Calculations on monoclinic Ge$_4$NbTi$_2$Zr (space group P2/m, monoclinic) (superlattice period 2 + 2) with DFT (PBEsol) yield an electronic DOS in a window of about ±0.4 eV centered on the Fermi energy of 0.524 states/eV per atom. Calculations on orthorhombic C$_2$NbTa (space group Pmm2, orthorhombic) with DFT (PBE) yield an electronic DOS in a window of about ±0.4 eV centered on the Fermi energy of 0.756 states/eV per atom. With DFT (PBEsol), we obtain for cubic MoO$_3$ (remark: doubtful) an electronic DOS in a window of about ±0.4 eV centered on the Fermi energy of 0.207 states/eV per atom. Calculations on tetragonal MnNi$_2$Pd (space group I-4m2, tetragonal) with DFT (PBEsol) (remark: not the ground state; doubtful) yield an electronic DOS in a window of about ±0.4 eV centered on the Fermi energy of 1.248 states/eV per atom and an electron spin polarization in an energy window around E$_F$ of -11.93 %. Calculations on HfTiSiGe (space group Pmmm) (1 + 1 superlattice) with vdW-DF2 (remark: doubtful: it relaxed to a cell whose proportions differ from the given one's by over 8%) yield an electronic DOS in a window of about ±0.4 eV centered on the Fermi energy of 0.558 states/eV per atom. With PBE+D3(BJ), we obtain for hexagonal Ge$_4$LaSr (space group P6/mmm, hexagonal) (superlattice period 1 + 1) an electronic DOS in a window of about ±0.4 eV centered on the Fermi energy of 0.489 states/eV per atom. With DFT (PBEsol), we obtain for hexagonal HfMoN$_2$ (space group P-6m2, hexagonal) an electronic DOS in a window of about ±0.4 eV centered on the Fermi energy of 0.541 states/eV per atom. With DFT (PBEsol), we obtain for monoclinic Co$_4$Pd (space group C2/m, monoclinic) an electronic DOS in a window of about ±0.4 eV centered on the Fermi energy of 1.054 states/eV per atom, an electron spin polarization in an energy window around E$_F$ of -64.73 % and a highest spin magnetic moment among all atomic sites of 1.761 Bohr magnetons. With DFT (LDA), we obtain for cubic BaO$_3$Ta (space group Pm-3m, cubic) (remark: doubtful) an electronic DOS in a window of about ±0.4 eV centered on the Fermi energy of 0.228 states/eV per atom. With DFT (PBEsol), we obtain for monoclinic Ag$_2$Cu$_2$NiPdSn$_2$ (space group Pm, monoclinic) (superlattice period 3 + 3) an electronic DOS in a window of about ±0.4 eV centered on the Fermi energy of 0.406 states/eV per atom. With DFT (r2SCAN), we obtain for half-Heusler BiLuPt (space group F-43m, cubic) an electronic DOS in a window of about ±0.4 eV centered on the Fermi energy of 0.077 states/eV per atom. Calculations on monoclinic HfS$_2$SeTeZr (space group Pm, monoclinic) (superlattice period 1 + 1) with DFT (r2SCAN) yield an electronic DOS in a window of about ±0.4 eV centered on the Fermi energy of 0.097 states/eV per atom. Calculations on monoclinic CoHf$_2$P (space group P2$_1$/m, monoclinic) with WC yield an electronic DOS in a window of about ±0.4 eV centered on the Fermi energy of 0.743 states/eV per atom. With DFT (PBE), we obtain for cubic CoMoTa$_2$ (space group Fm-3m, cubic) an electronic DOS in a window of about ±0.4 eV centered on the Fermi energy of 0.697 states/eV per atom, an electron spin polarization in an energy window around E$_F$ of 29.36 % and a highest spin magnetic moment among all atomic sites of 0.972 Bohr magnetons. With DFT (LDA), we obtain for trigonal CoNiRu (space group P3m1, trigonal) an electronic DOS in a window of about ±0.4 eV centered on the Fermi energy of 1.541 states/eV per atom, an electron spin polarization in an energy window around E$_F$ of -17.44 % and a highest spin magnetic moment among all atomic sites of 1.356 Bohr magnetons. With DFT (PBEsol), we obtain for tetragonal CoCuFe$_4$Ni$_2$ (space group P4/mmm, tetragonal) (superlattice period 1 + 1) an electronic DOS in a window of about ±0.4 eV centered on the Fermi energy of 0.990 states/eV per atom, an electron spin polarization in an energy window around E$_F$ of -44.22 % and a highest spin magnetic moment among all atomic sites of 2.595 Bohr magnetons.